HSE06-D3(BJ)//r2SCAN+rVV10 predicts that the reaction [C4H9S]* + HfCl4 → Cl* + [C4H9S]HfCl3 at a full inhibitor layer of butanethiol (bound by BuSH + OH* → C4H9S* + H2O; 5.2 per nm²) on amorphous InGaZnO4 with 6.9 OH per nm² (1.16 nm² cell) (remark: not checked against measurements; in the adsorbed product the ligand only bridges to the surface; one patch of a glass that a learned potential made; the slab has a lower form) has a reaction energy (from the separated reactants to the adsorbed products) of -0.98 eV.

RPBE//rev-vdW-DF2 gives the reaction Ti(NH2)I4* + H* → Ti(NH2)I3* + HI* on the N/Ti-terminated TiN(100) surface (remark: this method puts whole depositions too far uphill) a reaction energy (each species adsorbed separately) of 0.20 eV.

optB88-vdW//rev-vdW-DF2 gives the dissociation of adsorbed MoO2(NH2)Br into adsorbed MoO2(NH2) and Br on Mo/N-terminated β-Mo2N(001) (remark: this method puts whole depositions too far uphill) a reaction energy (each species adsorbed separately) of 0.22 eV.

r2SCAN+rVV10 predicts that the etch step (*Si)2(*SiF)Si• + Br2(g) → (*Si)2(*SiF)SiBr + Br(g) (the dangling bond taking Br from Br2) on F/Si(100)-(2×1) with F-Si-Si-F dimers (A_cell = 1.18 nm²) (remark: not checked against measurements; other bonds change too; without the halogen atom's spin-orbit coupling) has a reaction energy (from the separated reactants to the separated products) of -1.38 eV and a reaction energy (from the separated reactants to the adsorbed products, before desorption) of -3.15 eV.

rev-vdW-DF2//r2SCAN+rVV10 gives the reaction [S]* + HfCl4 → Cl* + [S]HfCl3* at a full inhibitor layer of 1,2-ethanedithiol (bound by ethanedithiol → C2H4* + 2 S* + H2; 2.0 per nm²) on W (110), bare (in-plane cell area 1.48 nm²) (remark: not checked against measurements) a reaction energy (from the separated reactants to the adsorbed products) of -0.88 eV and a reaction energy (from the separated reactants to the separated products) of 3.20 eV.

r2SCAN+rVV10//rev-vdW-DF2 gives the reaction C2* → 2 C* on Sc/Si-terminated ScSi(010) (axes c < a < b) (remark: not checked against measurements) a reaction energy (each species adsorbed separately) of 1.40 eV.

RPBE//r2SCAN+rVV10 gives the etch step *AuCl + *Cl → AuCl2(g) (the Au is an adatom, and takes Cl from the terrace) on Au(111) with 0.9 Cl/nm² on the terrace (1.16 nm² slab cell) (remark: not checked against measurements; the open-shell product is less sure) a reaction energy (to the separated products) of 0.51 eV and a desorption energy of the gaseous product of 1.26 eV.

optB88-vdW//r2SCAN+rVV10 gives the reaction [C6H5N]H* + Hf(NMe2)4 → [C6H5N]Hf(NMe2)3* + HNMe2 (Hf(NMe2)4 = tetrakis(dimethylamido)hafnium) at a full inhibitor layer of aniline (bound by aniline + OH* → C6H6N* + H2O; 2.7 per nm²), less one molecule per cell, on amorphous MoO3 with 4.1 OH per nm² (a model of molybdenum's native oxide) (1.46 nm² cell) (remark: not checked against measurements; one patch of a glass that a learned potential made) a reaction energy (from the separated reactants to the adsorbed products) of -1.73 eV and a reaction energy (from the separated reactants to the separated products) of -0.94 eV.

optB88-vdW//rev-vdW-DF2 predicts that the bond-breaking step CH3CH2OH* → CH3CH2O* + H* on fluorine-precovered molybdenum (110), 10.7 F nm⁻² (slab cell with a surface area of 1.12 nm²) (remark: not checked against measurements; the layer has a lower arrangement that the search missed) has a reaction energy (each species adsorbed separately) of -1.05 eV.

rev-vdW-DF2 predicts that the reaction Mo(CO)6* → Mo(CO)5* + CO* on Si-terminated tetragonal MoSi2(112) precovered with 2.4 Cl per nm² (slab cell with a surface area of 1.65 nm²) (remark: this method puts whole depositions too far uphill) has a reaction energy (each species adsorbed separately) of -0.69 eV.

r2SCAN+rVV10 predicts that the reaction Si-N + NH3 → Si-NH2 + H-N of one molecule with one Si-N bond in non-crystalline SiCN hydrogenated to 39 at.% H (cell formula Si36N22C28H54) (one representative bond, length 1.77 Å, reacting Si center with 1 N and 3 C neighbors, departing N with 3 Si at 113° and 119° relative to the bond) (remark: this method missed its lab check on reaction energies; the glass is a bond-switching model) has a reaction energy (from the free gas and the empty glass, negative if favourable) of 1.17 eV.

optB88-vdW//r2SCAN+rVV10 predicts that the reaction butanal → butanal* (bound by its C and its O) on a-HfO2 with an OH site density of 6.7 sites/nm² (in-plane cell area 1.19 nm²) (remark: not checked against measurements; one patch of a glass that a learned potential made) has a reaction energy (from the separated reactants to the adsorbed products) of -0.81 eV.

rev-vdW-DF2 gives the surface reaction CH2CHCC_ads → CHCHCC_ads + H_ads on single-crystal Ru(10-15) (remark: not checked against measurements) a reaction energy (each species adsorbed separately) of 0.03 eV.

r2SCAN+rVV10//rev-vdW-DF2 predicts that cyclo[CCCCHCHCH]_ad → CCHCHCHCC_ad on the (111) surface of Ir (remark: not checked against measurements) has a reaction energy (each species adsorbed separately) of -0.90 eV.

optB88-vdW//r2SCAN+rVV10 gives the reaction O-H* + Ru(tmm)(CO)3 → O-Ru(CO)3(tmm·H)* (Ru(tmm)(CO)3 = tricarbonyl(trimethylenemethane)ruthenium) at a full inhibitor layer of acetylacetone (enol) (bound by Hacac + OH* → C5H7O2* + H2O; 2.8 per nm²), less one molecule per cell, on wurtzite-structure (B4) CoO(0001) with 5.7 bridging OH per nm², standing in for the native oxide of cobalt (in-plane cell area 1.40 nm²) (remark: not checked against measurements; other bonds change too; this method nearly closes the oxide's gap) a reaction energy (from the separated reactants to the adsorbed products) of -0.71 eV.

r2SCAN+rVV10 predicts that the reaction Si-CH3 + HCl → Si-Cl + CH4 of one molecule with one Si-CH3 bond in a-SiC:H with 42 at.% H (modeled as Si40C44H60) (at one 1.89 Å bond picked as typical, with the attacked Si bonded to 3 C and 1 Si, and the leaving C to 3 H and 1 Si at angles of 107°, 107° and 119° to the bond) (remark: this method missed its lab check on reaction energies; the glass is a bond-switching model) has a reaction energy (from the free gas and the empty glass, with the by-product removed to the gas, negative if favourable) of -1.29 eV.